In2O3 in the amorphous phase, In atom (bonded to 6 O; 3.98 Å from the defect) at an O vacancy (charge 0; the missing O was bonded to 3 In; nearest metals In at 1.9 Å, In at 2.4 Å, In at 3.1 Å, In at 3.7 Å and In at 3.8 Å)
functional: HSE06 on r2SCAN geometries
remark: such values missed their lab check, which had only other elements; a learned potential made the glass; the structure isn't a minimum in HSE06; it may ionize in a larger cell; includes a lasting rearrangement of the glass
¹¹⁵In C_Q: -164 MHz

interstitial Mo in amorphous WSi2, relaxed from the largest voids, mean over sites
functional: RPBE on r2SCAN geometries
remark: the same calculation in r2SCAN missed its lab check; a learned potential made the glass; single hops understate the barrier to diffusion
lowest hopping barrier (single jump): 1.13 eV
saddle-point solution energy of the lowest-barrier hop vs. bulk Mo: 0.80 eV

gas-phase ion-pair formation e⁻ + Ta(OEt) → Ta⁺ + OEt⁻ + e⁻
functional: r2SCAN-D4//ωB97X-D3(BJ)
remark: not checked against measurements; an atom's spin-orbit lowering may be too small
thermochemical threshold at 0 K: 10.04 eV

the reaction SiH2Cl2* → SiH2Cl* + Cl* on Si-terminated C54-TiSi2(111) precovered with 10.3 Cl per nm², 1.36 nm² cell
functional: harmonic transition-state theory on rev-vdW-DF2
remark: this method missed its lab check on clean surfaces' barriers; the surface itself rearranges; the layer rearranges into a lower form than its reference; an adsorbed state may be short-lived; the layer has a lower arrangement that the search missed; counts from the reactant's rearranged layer; may include a further rebuilding of the surface; only an estimate, as no saddle converged
200 °C forward rate constant, log10(k/s⁻¹): -21.3
300 °C forward rate constant, log10(k/s⁻¹): -15.7
400 °C forward rate constant, log10(k/s⁻¹): -11.9
300 °C reverse rate constant per site at unit coverages, log10(k/s⁻¹): -12.7

AlHMe2 adsorbed on bare Ru(0001), coverage 0.99 per nm², intact
functional: r2SCAN+rVV10
remark: this method missed its lab check; counts from the monomer, though the vapour can be largely dimers; at best metastable, as a reacted form is lower in r2SCAN+rVV10
adsorption energy (negative if bound): -2.99 eV

β-Si3N4(0001) surface terminated with 6.0 NH2 and 6.0 NH per nm², band of the twist of NH2 bonded to two Si (mixed with the Mo-N stretch of N bonded to Mo and Si; one mode per cell) at the reacting site before the step N-MoF5* + N2H4 → N-MoF4(NHNH2)* + HF (earlier: MoF6 binds at N-H and loses F as HF; one surface proton had also moved), 1.5 nm² cell
functional: GGA-PBEsol
remark: not checked against measurements
infrared band strength per cell for out-of-plane polarisation: 15 km/mol

H2NCH2CH2NH2-assisted aqueous reaction Si(NH2)2F-NHSiH3 + H2O (Si–N cleavage, silicon nitride cluster model), 3 further explicit waters, etchant at 1 mol/L, associative path
functional: r2SCAN-D4/SMD//B3LYP-D4
remark: this method missed its lab check; probably overstates the barrier, as another protonated group would leave first; ωB97M-V's Si-N barriers are far below those from measured etch rates
Gibbs energy of activation at 25 °C taken as the largest increase from the reactants or any preceding minimum on or off the reaction path: 45.9 kJ/mol
log10 of the reaction rate per bond in 1/s from the Eyring equation at 25 °C with 1 M etchant: 4.8

monoclinic HfZrO4 [Pc], complex formed by fluorine substituting for oxygen and aluminum substituting for hafnium, an ordered alloy, in its lowest form at each charge
functional: r²SCAN
remark: the supercell may bias an open shell's anisotropy; not checked against measurements
minimum principal component of the elastic dipole tensor, charge state -1, Fermi level at the valence band maximum (positive for expansion): -2.0 eV
middle eigenvalue of the elastic dipole tensor, charge state -1, EF at the valence band maximum (positive for lattice expansion): 0.8 eV
largest principal elastic dipole component, q = -1, Fermi level referenced to and set at the VBM (positive sign for lattice dilation): 5.0 eV

InGaZnO4 in a low-density amorphous state at 5.53 g/cm³, O atom (neighbours Ga at 1.81 Å (which has 4 O), In at 2.11 Å (6 O), In at 2.34 Å (5 O); 3.36 Å from the defect) at an O vacancy (charge +2; the missing O was bonded to 1 Ga and 2 Zn; nearest metals Zn at 2.3 Å, Ga at 2.3 Å, Ga at 3.0 Å, Zn at 3.2 Å and Ga at 3.8 Å)
functional: r²SCAN
remark: such values missed their lab check; a learned potential made the glass; includes a lasting rearrangement of the glass
nuclear quadrupole coupling constant C_Q of ¹⁷O: 4.89 MHz
quadrupole asymmetry parameter η: 0.68

•N≡Ga3 center near the Si3N4 interface with polar GaN surfaces, 0.8 Å into the GaN from interface 2, the N face, (000-1), of GaN against Si3N4, total charge 0, reaction: N-H + H′2 → N-H′ + HH′
functional: r2SCAN + harmonic transition-state theory
remark: one path at one site in one model; an end point may not be fully relaxed; more than one step, with one saddle converged; only H's modes are counted; no tunnelling; not checked against measurements
kr,H/kr,D at 125 °C: 3.9
kr,H/kr,D at 400 °C: 2.4

amorphous phase of In-Ga-Zn-O with 1:1:2 cation stoichiometry, Ga atom (bonded to 4 O at 1.82 to 1.91 Å) (the lower in coupling of 2 such), defect-free, quenched sample 1
functional: r2SCAN with semicore states
remark: such values missed their lab check; a learned potential made the glass
NQCC C_Q for Ga-71: -17.5 MHz

the gas-phase dissociation SOF4⁺ → SOF3 + F⁺
functional: ωB97M-V//ωB97X-D3(BJ)
remark: not checked against measurements
0 K dissociation energy: 8.95 eV